Simulation summary

[r2SCAN+U] monoclinic VSbO2 (space group C2/m): magnitude of the V spin magnetic moment with spin-orbit coupling = 1.69 Bohr magnetons, total spin moment (SOC included) = 2.14 μB per formula unit
[r2SCAN+rVV10] monoclinic Rb3AcBi2S6 (space group C2/m): hole effective mass mh* at 3° from [100] = 1.6 m_e, mh* (∥ b) = 1.8 m_e, mh* (3° from c*) = 32 m_e
[r2SCAN+U] orthorhombic SrNp2F11 (space group Ibam): net spin moment = 0.36 μB per atom
[r²SCAN] orthorhombic LaMn2C3 (space group Cmcm): principal EFG component Vzz at the La site = 6.59 ×10²¹ V/m², electric field gradient asymmetry η at the lanthanum nucleus = 0.97, absolute value of the nuclear quadrupole coupling constant of lanthanum = 32.8 MHz, La NQR frequency ν_NQR (highest line) = 6.32 MHz, principal EFG component Vzz at the Mn site = 8.37 ×10²¹ V/m², electric field gradient asymmetry η at the manganese nucleus = 0.05